{"formula": "PtAl4", "sg": "I4/m, tetragonal", "case": "(110) slab, 4.4 Å film", "xc": "DFT-PBEsol", "work function [eV]": 4.5}
{"formula": "PdNb2S3Se3", "case": "point defect V_Se^{0} (site 1 of 3) in a sheet, 27-atom cell", "xc": "DFT-PBEsol", "remark": "doubtful", "work function [eV]": 5.3}
{"formula": "HfSTe", "sg": "P3m1, trigonal", "case": "freestanding sheet, 5 layers", "xc": "LDA+SOC", "remark": "doubtful", "work function [eV]": 5.1}
{"formula": "ordered HfGe0.5Si1.5", "sg": "C2, monoclinic", "case": "(100) slab, 8.8 Å film", "xc": "DFT-PBEsol", "work function [eV]": 4.1}
{"formula": "HfTiS2Se2", "sg": "P2/m, monoclinic", "case": "freestanding sheet, 2 layers", "xc": "DFT-r2SCAN", "work function [eV]": 5.7}
{"formula": "rock-salt InN", "sg": "Fm-3m", "case": "(001) surface, 9.3 Å film", "xc": "DFT-PBEsol", "work function [eV]": 4.3}
{"formula": "NiFe", "sg": "Cccm, orthorhombic", "case": "(001) slab, 3.7 Å film", "xc": "DFT-PBE", "work function [eV]": 4.2}
{"formula": "TiNbCN", "sg": "P4/mmm, tetragonal", "case": "(110) slab, 4.4 Å film", "xc": "DFT-PBEsol", "work function [eV]": 3.1}
{"formula": "PbSi2Ge3", "sg": "Imm2, orthorhombic", "case": "(010) slab, 12.2 Å film", "xc": "AM05", "work function [eV]": 4.6}
{"formula": "TiPdSi2", "sg": "Pmn21, orthorhombic", "case": "(100) slab, 7.8 Å film", "xc": "DFT-PBEsol", "work function [eV]": 4.5}
{"formula": "HfZrTiN3", "sg": "Imm2, orthorhombic", "case": "(010) slab, 6.7 Å film", "xc": "DFT-PBEsol", "work function [eV]": 2.5}
{"formula": "Si2CGe", "sg": "R3m, rhombohedral", "case": "(11-20) slab, 5.3 Å film", "xc": "PW91", "work function [eV]": 4.9}